Task: estimate the ωB97X-D3(BJ) result for gaseous Sb(OEt)3 (name: triethoxoantimony).
Answer: shortest Sb-O distance (center to ligand) 1.931 Å, longest Sb-O distance (center to ligand) 1.955 Å, smallest O-Sb-O angle 93 degrees and largest O-Sb-O angle 101 degrees

Task: estimate the ωB97X-D3(BJ) result for gaseous SbO2F⁺ (doublet, cation of: fluorodioxoantimony).
Answer: shortest Sb-O distance (center to ligand) 1.763 Å, longest Sb-O distance (center to ligand) 1.913 Å, Sb-F distance 1.832 Å, smallest F-Sb-O angle 98 degrees, largest F-Sb-O angle 127 degrees and O-Sb-O angle 136 degrees